Computed values

Compound  Space group  System  Theory  Computed smallest direct gap [eV]  expt.
rock-salt BrK  Fm3̄m  pressure: 2 GPa  DFT (LDA)  4.599  BrK (Fm-3m) at ambient pressure: band gap = 7.5 eV
ordered TlCl₀.₅I₀.₅  Amm2  ε = -4.5% along [100], all other strain components zero  DFT (LDA)  1.602  -